## CuSr2 [Pnnm]
MACE-MPA-0 (machine-learned potential) results
volume: 41 Å³/atom